Calculated properties

* CaLa3Au2 (001) surface [Pmc2_1, no. 26], top layer La, then Ca and, on the other side, top layer La, then 2 Au, La and Ca: r2SCAN mean surface energy 0.86 J/m², mean tensile surface stress averaged over directions 1.1 N/m
* Fe5O8 (111) surface [C2/m, no. 12], top layer O, then Fe2O2, O and Fe: r2SCAN surface energy 0.9 J/m2
* BiRuSe [P2_1/c, no. 14], point defect Sb_Se, at the allowed chemical potentials that minimize its formation energy: r²SCAN with HSE06 band edges formation energy with Fermi level in mid gap 0.51 eV
* SrPdAu4 [P-6m2], (10-11) surface, ending in half a plane of Pd over Au: r2SCAN work function 4.5 eV
* Cu2O, Ni migration by the interstitial mechanism, cuprite, charge +1, unpaired electrons: 1: RPA+ on HSE06's orbitals (remark: this method missed its lab check) migration barrier (in all three dimensions) 0.30 eV
* kagome FeSn, S in dilute solid solution: r2SCAN (remark: it replaces Sn) heat of solution at saturation 0.73 eV, change of volume -5.0 Å³ per solute atom, solute moment 0.2 μB
* Sb3AsSe6 [P2_1/m, no. 11], point defect Va_Se, 2e site, x = 0.03, y = 0.25, z = 0.88, in the growth limit that most favours the defect: r²SCAN+rVV10 with HSE06 band edges (remark: further charges may be stable) formation energy with Fermi level at valence band top (charge +2) 0.58 eV, formation energy with Fermi level at valence band top (charge 0) 0.83 eV
* MnU2N3 [Immm, no. 71]: r2SCAN nearest neighbours (Mn–N) 1.90 Å, nearest neighbours (U–N) 2.28 Å
* α-quartz GeO2, Ag_i migration, q = +1: RPA+ on HSE06's orbitals (remark: this method missed its lab check) migration barrier (along [0 0 1]) 0.16 eV
* wolframite-type ScTaO4 [P2/c, no. 13], point defect Va_O, Wyckoff site 4g, x = 0.28, y = 0.39, z = 0.06: DD-RSH-CAM (remark: further charges may be stable) emission width at 300 K (hole capture at charge +1) 0.73 eV
* monoclinic ZrO2 [P21/c], Mg on Zr's site next to a vacancy of O: r2SCAN transition level above valence band (0/-1) 3.54 eV, transition level above valence band (-1/-2) 4.16 eV
* AgBF4 (100) surface [Pnma, no. 62], top layer F, then Ag: r2SCAN tensile surface stress averaged over directions 0.4 N/m
* Bi3B5O12 [Pnma, no. 62], point defect Va_Bi, 4c position, (x, y, z) = (0.04, 0.25, 0.19): r²SCAN+rVV10 with HSE06 band edges zero phonon line (electron capture at charge -2) 3.42 eV, relaxation energy (electron capture at charge -2) 1.37 eV, mean phonon energy (electron capture at charge -2) 73 meV, lower bound on the Huang Rhys factor (electron capture at charge -2) 18.8, classical barrier to nonradiative capture (electron capture at charge -2) 0.77 eV, emission peak if radiative (electron capture at charge -2) 2.05 eV
* CaSc2S4 [Pnma, no. 62], point defect Zr_Sc, 4c position, (x, y, z) = (0.09, 0.25, 0.9): r²SCAN with HSE06 band edges transition level above valence band (+1/0) 1.99 eV, transition level below conduction band (+1/0) 0.28 eV
* CaYCuSe2S (011) surface [Cmcm, no. 63], top layer Cu, then Se: r2SCAN surface energy 0.5 J/m2
* Sc4AgGaAl2 [R-3m], (0001) surface, ending in Sc over Al: r2SCAN work function 2.8 eV
* CaReO4Cl·2H2O [Cmcm], (130) surface, ending in O (out of ReO4) over ClH2, ReO3 (out of ReO4) and Ca: r2SCAN filled surface states above valence top 0.57 eV, tensile surface stress averaged over directions 0.4 N/m
* La2NiRuO6 [P21/c], neutral O vacancy, site 4e at 0.25 0.7 0.04, O-rich: r²SCAN+U defect formation energy 4.5 eV
* wurtzite GaN [P6_3mc, no. 186], (In_Ga + Be_Ga) complex: r2SCAN lowest energy found relative to the nearest pair (charge -1, 4.5 Å apart) 0.06 eV
* VRhAs [Pnma], neutral Rh vacancy, Rh-rich: r2SCAN unrelaxed formation energy 1.84 eV
* 15R-SiC, point defect Va_C, on the 3a site, fractional coordinates 0, 0, 0.32: r²SCAN with HSE06 band edges emission width at 300 K (hole capture at charge +1) 0.49 eV
* CsNaTe [P4/nmm], Cs vacancy, in the growth that favours it most: r²SCAN+rVV10 with HSE06 band edges (remark: further charges may be stable) formation energy with Fermi level in mid gap 0.17 eV
* beta-MgMoO4 [C2/m], interstitial Mg, in the growth that favours it most: r²SCAN with HSE06 band edges formation energy with Fermi level at valence band top (charge +2) -4.31 eV, formation energy with Fermi level at valence band top (charge +1) -1.05 eV
* C2H8Cl2CuN4 (100) surface [C2/c, no. 15], top layer CuNCl, then N: r²SCAN+rVV10 moment within spheres of topmost atoms (Cu) 0.46 μB
* V2O3(SeO3)2 [P2_1/c, no. 14], point defect Va_O, atomic position 4e: 0.06, 0.54, 0.84: r²SCAN+rVV10 with HSE06 band edges (remark: further charges may be stable) zero phonon line (hole capture at charge 0) 1.94 eV, relaxation energy (hole capture at charge 0) 1.13 eV, mean phonon energy (hole capture at charge 0) 49 meV, classical barrier to nonradiative capture (hole capture at charge 0) 0.15 eV, emission peak if radiative (hole capture at charge 0) 0.81 eV, emission width at 300 K (hole capture at charge 0) 0.65 eV
* Mg2V2O7 [C2/c], (011) surface, ending in 2 O over O, from the bulk band edges: r2SCAN ionization energy 8.5 eV
* MgBeS2 [I-42d, no. 122], point defect Li_Mg: r²SCAN with HSE06 band edges zero phonon line (electron capture at charge 0) 3.18 eV, relaxation energy (electron capture at charge 0) 0.69 eV, mean phonon energy (electron capture at charge 0) 46 meV, lower bound on the Huang Rhys factor (electron capture at charge 0) 15.1, classical barrier to nonradiative capture (electron capture at charge 0) 2.23 eV, emission peak if radiative (electron capture at charge 0) 2.49 eV
* Ag2CuFeF7 [C2/c], (001) surface, ending in half a plane of F over F and F, from the bulk band edges: HSE06 electron affinity 4.8 eV
* Ga2Ti7O6 [C2/m, no. 12], neutral point defect Va_Ti, Wyckoff 4i, x = 0.34, y = 0, z = 0.04, titanium-rich growth: r2SCAN defect formation energy 2.6 eV
* LaAl2Ge2 (10-10) surface [P-3m1, no. 164], top layer half a layer of La, then AlGe: r2SCAN tensile surface stress averaged over directions 1.0 N/m
* Mg2ZnSe2S [Cmc2_1, no. 36], point defect N_S: r²SCAN with HSE06 band edges (remark: further charges may be stable) unpaired electrons (charge 0) 1, unpaired electrons (charge -1) 0.00
* monoclinic HfO2 [P2_1/c, no. 14], (Sr_Hf + N_O) complex: PBE0 (remark: the host may rearrange around N_O(+3); the host may rearrange around Sr_Hf(0)) binding energy (positive if they attract) (N_O(+3) + Sr_Hf(0) → N_O–Sr_Hf(+3)) 2.84 eV